compound  case  theory  remark  result
R-3c α-Ga2O3 with 1.56% Zr_Ga (Zr concentration 6.5×10²⁰ cm⁻³)  neutral dopants arranged periodically, fixed undoped r2SCAN cell, without spin-orbit interaction  r2SCAN  the same calculation in HSE06 missed its lab check  electron optical mass (pristine host, rigid-band model, same carrier concentration) 0.374 m₀; rigid-band unscreened plasma energy of the pristine host at equal electron density 1.55 eV
bulk SiGe (F-43m) in which V substitutes for 6.25% of the Si (N_V = 1.5×10²¹ cm⁻³)  non-SOC calculation, ordered alloy host at its undoped r2SCAN lattice constants, periodic neutral impurity array  TASK on r2SCAN geometries  the same calculation in HSE06 missed its lab check  optical effective mass m*_opt (undoped host, rigid bands, same hole concentration) 0.321 m₀; unscreened intraband plasma energy ħω_p of the dopant-free host with the Fermi level rigidly shifted to the same hole density 2.51 eV
2H-MoTe2 (P63/mmc) with As on 1% of the Te sites (2.6×10²⁰ cm⁻³)  bulk layered crystal, periodic array of neutral dopants, at the undoped r2SCAN+rVV10 lattice, no spin-orbit coupling  LAK on r2SCAN+rVV10 geometries  the same calculation in HSE06 missed its lab check; the sampled k-points may miss some valleys  hole optical mass in the jellium-doped pure host at equal carrier density 1.14 m₀; unscreened ħω_p (undoped host, same hole concentration in jellium) 0.561 eV
2H-MoS2 (P63/mmc) substitutionally doped with tantalum to 5.8×10²⁰ cm⁻³ (3.12% of the molybdenum sites)  bulk layered material, ordered neutral dopants, lattice constants fixed at pristine r2SCAN+rVV10 values, SOC neglected  HSE06 on r2SCAN+rVV10 geometries  this method missed its lab check  optical effective mass m*_opt (undoped host, rigid bands, same hole concentration) 0.790 m₀; unscreened intraband plasma energy ħω_p of the dopant-free host with the Fermi level rigidly shifted to the same hole density 1.00 eV
GaP (F-43m) at a substitutional Si doping level of 7.7×10²⁰ cm⁻³ (Ga-site dopant fraction x = 3.12%)  neutral dopants arranged periodically, fixed undoped r2SCAN cell, without spin-orbit interaction  HSE06 on r2SCAN geometries  this method missed its lab check; the sampled k-points may miss some valleys  optical effective mass for the same electron doping modelled by a uniform neutralising background instead of dopants 0.418 m₀; bare plasma energy of the jellium-doped host at the same electron density 1.60 eV
α-phase Ga2O3 (space group R-3c) with 4.17% of the O atoms replaced by Cl (2.6×10²¹ cm⁻³)  neutral dopants arranged periodically, fixed undoped r2SCAN cell, without spin-orbit interaction  HSE06 on r2SCAN geometries  this method missed its lab check  electron optical mass (pristine host, rigid-band model, same carrier concentration) 0.513 m₀; rigid-band unscreened plasma energy of the pristine host at equal electron density 2.64 eV
2H-MoS2:V (P63/mmc, [V] = 5.8×10²⁰ cm⁻³, 3.12% of Mo sites)  bulk layered material, ordered neutral dopants, lattice constants fixed at pristine r2SCAN+rVV10 values, SOC neglected  TASK on r2SCAN+rVV10 geometries  the same calculation in HSE06 missed its lab check  optical effective mass m*_opt (undoped host, rigid bands, same hole concentration) 0.811 m₀; unscreened intraband plasma energy ħω_p of the dopant-free host with the Fermi level rigidly shifted to the same hole density 0.990 eV
P4̅m2 InAlP2 with Se at 1.4×10²¹ cm⁻³ on 6.25% of P sites  non-SOC calculation, ordered alloy host at its undoped r2SCAN lattice constants, periodic neutral impurity array  r2SCAN  the same calculation in HSE06 missed its lab check  electron optical mass (pristine host, rigid-band model, same carrier concentration) 0.446 m₀; rigid-band unscreened plasma energy of the pristine host at equal electron density 2.05 eV
2H-MoSe2 (P63/mmc) substitutionally doped with phosphorus to 6.7×10²⁰ cm⁻³ (2.08% of the selenium sites)  bulk layered material, ordered neutral dopants, lattice constants fixed at pristine r2SCAN+rVV10 values, SOC neglected  HSE06 on r2SCAN+rVV10 geometries  this method missed its lab check; the sampled k-points may miss some valleys  hole optical mass in the jellium-doped pure host at equal carrier density 0.884 m₀; unscreened ħω_p (undoped host, same hole concentration in jellium) 1.02 eV
GaAlAs2 in the P-4m2 structure with 12.5% Si occupancy of the Al sublattice (1.4×10²¹ cm⁻³)  non-SOC calculation, ordered alloy host at its undoped r2SCAN lattice constants, periodic neutral impurity array  TASK on r2SCAN geometries  the same calculation in HSE06 missed its lab check; the sampled k-points may miss some valleys  optical effective mass for the same electron doping modelled by a uniform neutralising background instead of dopants 0.377 m₀; bare plasma energy of the jellium-doped host at the same electron density 2.24 eV
2H-WS2 (P63/mmc) substitutionally doped with nitrogen to 3.7×10²⁰ cm⁻³ (1% of the sulfur sites)  bulk layered material, ordered neutral dopants, lattice constants fixed at pristine r2SCAN+rVV10 values, SOC neglected  TASK on r2SCAN+rVV10 geometries  the same calculation in HSE06 missed its lab check  optical effective mass m*_opt (undoped host, rigid bands, same hole concentration) 0.686 m₀; unscreened intraband plasma energy ħω_p of the dopant-free host with the Fermi level rigidly shifted to the same hole density 0.860 eV
cubic SrTiO3 (Pm-3m) containing 1.0×10²¹ cm⁻³ substitutional Cl on O sites (2.08% site fraction)  neutral dopants arranged periodically, fixed undoped r2SCAN cell, without spin-orbit interaction  r2SCAN  the same calculation in HSE06 missed its lab check; forms that distort the whole host were lower  electron optical mass (pristine host, rigid-band model, same carrier concentration) 0.737 m₀; rigid-band unscreened plasma energy of the pristine host at equal electron density 1.40 eV
crystalline silicon (Fd-3m) with 3.9×10²⁰ cm⁻³ of beryllium impurities occupying 0.781% of the lattice sites  neutral dopants arranged periodically, fixed undoped r2SCAN cell, without spin-orbit interaction  TASK on r2SCAN geometries  the same calculation in HSE06 missed its lab check  optical effective mass m*_opt (undoped host, rigid bands, same hole concentration) 0.332 m₀; unscreened intraband plasma energy ħω_p of the dopant-free host with the Fermi level rigidly shifted to the same hole density 1.79 eV
Br_S-doped HfS2 (P-3m1) at 5.56% site fraction, 1.7×10²¹ Br/cm³  bulk layered material, ordered neutral dopants, lattice constants fixed at pristine r2SCAN+rVV10 values, SOC neglected  LAK on r2SCAN+rVV10 geometries  the same calculation in HSE06 missed its lab check  electron optical mass (pristine host, rigid-band model, same carrier concentration) 0.752 m₀; rigid-band unscreened plasma energy of the pristine host at equal electron density 1.74 eV
2H-WSe2 (P63/mmc) substitutionally doped with bromine to 6.7×10²⁰ cm⁻³ (2.08% of the selenium sites)  bulk layered material, ordered neutral dopants, lattice constants fixed at pristine r2SCAN+rVV10 values, SOC neglected  r2SCAN on r2SCAN+rVV10 geometries  the same calculation in HSE06 missed its lab check  electron optical mass (pristine host, rigid-band model, same carrier concentration) 0.572 m₀; rigid-band unscreened plasma energy of the pristine host at equal electron density 1.27 eV
AlP (F-43m) at a substitutional Ge doping level of 7.6×10²⁰ cm⁻³ (Al-site dopant fraction x = 3.12%)  neutral dopants arranged periodically, fixed undoped r2SCAN cell, without spin-orbit interaction  LAK on r2SCAN geometries  the same calculation in HSE06 missed its lab check; dopant states pin the Fermi level, so the carrier count is an estimate  electron optical mass (pristine host, rigid-band model, same carrier concentration) 0.390 m₀; rigid-band unscreened plasma energy of the pristine host at equal electron density 0.803 eV
cubic SrTiO3 (Pm-3m) with Y on 12.5% of the Sr sites (2.1×10²¹ cm⁻³)  periodic array of neutral dopants, at the undoped r2SCAN lattice, no spin-orbit coupling  r2SCAN  the same calculation in HSE06 missed its lab check; forms that distort the whole host were lower  electron optical mass (pristine host, rigid-band model, same carrier concentration) 0.783 m₀; rigid-band unscreened plasma energy of the pristine host at equal electron density 1.92 eV
Cl_S-doped HfS2 (P-3m1) at 5.56% site fraction, 1.7×10²¹ Cl/cm³  bulk layered material, ordered neutral dopants, lattice constants fixed at pristine r2SCAN+rVV10 values, SOC neglected  r2SCAN on r2SCAN+rVV10 geometries  the same calculation in HSE06 missed its lab check  electron optical mass (pristine host, rigid-band model, same carrier concentration) 0.721 m₀; rigid-band unscreened plasma energy of the pristine host at equal electron density 1.78 eV
2H-MoSe2 (P63/mmc) with 6.25% of the Se atoms replaced by Sb (2.0×10²¹ cm⁻³)  bulk layered material, ordered neutral dopants, lattice constants fixed at pristine r2SCAN+rVV10 values, SOC neglected  r2SCAN on r2SCAN+rVV10 geometries  the same calculation in HSE06 missed its lab check  optical effective mass m*_opt (undoped host, rigid bands, same hole concentration) 1.05 m₀; unscreened intraband plasma energy ħω_p of the dopant-free host with the Fermi level rigidly shifted to the same hole density 1.63 eV
BP (F-43m) at 6.25% S occupancy of the P site (2.7×10²¹ S atoms per cm³)  neutral dopants arranged periodically, fixed undoped r2SCAN cell, without spin-orbit interaction  TASK on r2SCAN geometries  the same calculation in HSE06 missed its lab check  electron optical mass (pristine host, rigid-band model, same carrier concentration) 0.418 m₀; rigid-band unscreened plasma energy of the pristine host at equal electron density 2.97 eV